Computed values

Compound, Space group, Method, Remark, net magnetic moment μ [μ_B/atom]
monoclinic CuAgP4, P2_1/c, PBEsol, -, 0.0
BaCuBSe3, P21, HSE06, -, 0.0
orthorhombic Mg5Ag2Sb4, Cmm2, r²SCAN, -, 0.0
double perovskite Ca2FeOsO6, P21/c, r²SCAN+U, -, 0.2
CaSiTeO6, P6322, r²SCAN, -, 0.0
rhombohedral PbTi2SnO6, R3m, r²SCAN, -, 0.0
BaMg3Zn2, P6/mmm, r²SCAN, -, 0.0
orthorhombic ordered Ga0.5Al1.5O3, Pna2_1, HSE06, -, 0.0
triclinic Rb2KBa2W2O8(AsO4), P-1, r²SCAN0, -, 0.0
tetragonal CdIn, I4_1md, PBEsol, -, 0.0
Mg3In2GaAs3Se3, Pmn21, HSE06, -, 0.0
HfIr3B, Pm-3m, r²SCAN, -, 0.0
orthorhombic HfTiAl5Si, Pmm2, r²SCAN, -, 0.0
hexagonal ScHfInN, P-6m2, r²SCAN, -, 0.0
rhombohedral Tm2AsS, R-3m, r²SCAN, 4f moments left out, 0.0
orthorhombic Tl2HgS4, Pnma, r²SCAN+rVV10, -, 0.0
tetragonal Ag4SeO4, I-4, HSEsol, -, 0.0
rhombohedral Ba2TiPoO6, R3, HSE06, -, 0.0
WPt, Pmma, r²SCAN+rVV10, -, 0.0
BiOF, Pbcm, r²SCAN, -, 0.0
AlBAs2, I-42d, r²SCAN, -, 0.0
RbCu3Se2, C2/m, r²SCAN+rVV10, -, 0.0
monoclinic AgGa2Si2As5, P2_1, r²SCAN, -, 0.0
post-aragonite barium carbonate, -, HSE06, -, 0.0